Calculated properties

| crystal | space group | case | experiment | functional | result |
|---|---|---|---|---|---|
| Se1 Zn1 | Fm3̄m | - | - | SevenNet-l3i5 (machine-learned potential) | energy relative to zinc blende 309.3 meV per atom |
| rock-salt CsBr | - | - | CsBr (Pm-3m): band gap 7.3 eV | GW (G₀W₀@PBE) | calculated minimum direct band gap 6.980 eV |
| Mg1 O8 Ti4 | R3̄m | under biaxial strain of +0.8% in the (0001) plane | - | MACE-MPA-0 (machine-learned potential) | average volume per atom 11.7 Å³ per atom |
| S2 Si1 Ta2 | R3̄m | under biaxial strain of -1.5% in the (0001) plane | - | PBE+D3(BJ) | mean density of states in a window of roughly ±0.2 eV centred on E_F 0.425 states/eV per atom; E_strained − E_unstrained 5.253 meV per atom; mean in-plane stress σ_∥ (positive = tensile) -2.816 GPa |
| fcc Rh | - | - | bulk modulus 276 GPa (fcc, 298 K, annealed) | PET-OMAD-S (machine-learned potential) | B_0 275 GPa |
| Ba6 F1 In2 N1 | Fm3̄m | -2.4% strain applied along the [001] axis | - | DFT (PBEsol) | density ρ 5.465 g cm⁻³; avg. NN distance r_NN 2.904 Å; shortest center-to-vertex distance in the Ba coordination polyhedron 2.626 Å; maximum first-shell bond length around barium 2.872 Å; average lateral strain 0.830 % |
| SnWO5 | Cc | at 2 GPa | - | DFT (PBEsol) | average volume per atom 11.8 Å³ per atom |
| Se2 Sn1 | - | atomically thin sheet | - | HSE06 hybrid DFT | calculated minimum direct band gap 1.868 eV |
| Hf2V2Si3Ge | Pm | - | - | LDA (VWN) | calculated energy gap 0.00 eV |
| Bi2 O8 Sb1 Ta1 | Pmmm | - | - | DFT (PBE) | energy relative to the Immm ordering -18.24 meV per atom |
| Cd1 O2 Zn1 | R3m | - | - | DFT (PBEsol) | formation energy -1.20 eV per atom |
| Co3 Ir2 Ni1 | C2/m | - | - | SevenNet-0 (machine-learned potential) | modulus of rigidity (Hill average) 69.81 GPa; E_VRH 190.5 GPa |